Calculated properties

Task: estimate the r²SCAN result for As hopping between interstitial positions in CaF2 (calcium difluoride) (Fm-3m) (path: the lowest for long-range travel within one plane, charge -1) (remark: a rival form or path lies close; it may have changed its form; not checked against measurements).
Answer: diffusion barrier at +1.5% volume change under isotropic (hydrostatic) strain 0.108 eV and minimum hopping barrier among orientations at ε = +1% under uniaxial stress σ ∥ [110] 0.216 eV